{"formula": "amorphous mixed oxide of indium, gallium and zinc in the atomic proportions 3:1:2", "case": "O atom (neighbours Zn at 1.97 Å (which has 4 O), In at 2.09 Å (6 O), In at 2.22 Å (4 O), In at 2.33 Å (6 O); 3.73 Å from the defect) at an O vacancy holding one H (charge -1; as H on metal; the missing O was bonded to 3 In and 1 Ga; nearest metals In at 2.0 Å, Ga at 2.1 Å, In at 2.2 Å, In at 2.2 Å and Zn at 3.3 Å)", "xc": "LAK ΔSCF on r²SCAN geometries", "remark": "not checked against measurements; a learned potential made the glass; it may ionize in a larger cell; metals trap two of the electrons, and in HSE06 such forms are almost never as stable as charge +1; without the cell's charged background, about 0.2 eV higher per unit of positive charge", "O 1s BE shift vs. mean O BE of the defect-free film [eV]": -0.63}